DFT results

Within PBEsol on HSE06 geometries, N replacing O in alpha-quartz SiO2 [P3221, trigonal] (charge 0, spin 1/2, about C1 symmetry, nucleus: O with 2 Si at 1.61 Å, 2.66 Å from the atom with the most spin) is found to have an isotropic ¹⁷O HFCC of -10.7 MHz, an axial component of the ¹⁷O hyperfine tensor, (A∥ − A_iso)/2 of -7.03 MHz, an oxygen-17 quadrupole coupling constant (QCC) of -4.80 MHz and an integrated spin magnetization in the atom's Voronoi volume of 0.041 electrons. Within HSE06, C on O's site next to Si on Hf's site in monoclinic HfO2 [P21/c] (charge +1, spin 1/2, on the O site with 4 Hf at a mean 2.20 Å, about C1 symmetry, nucleus: O with 3 Hf at 2.06 to 2.16 Å, 2.85 Å from the atom with the most spin) (remark: this charge is never the stable one) is found to have an isotropic ¹⁷O HFCC of -5.59 MHz, an axial component of the ¹⁷O hyperfine tensor, (A∥ − A_iso)/2 of -1.57 MHz, an oxygen-17 quadrupole coupling constant (QCC) of 1.07 MHz, an asymmetry parameter of the electric-field-gradient (EFG) tensor of 0.10, an integrated spin magnetization in the atom's Voronoi volume of 0.011 electrons and a l = 0 projected spin population in the atom's PAW sphere of 0.001 electrons.